First-principles data

BeCd$_{2}$ZnSe$_{4}$ [Pm, monoclinic]
functional: revPBE
V/N: 25.9 A^3/atom

SiNiGe [P6$_{3}$/mmc, hexagonal]
functional: DFT (PBEsol)
V/N: 13.7 A^3/atom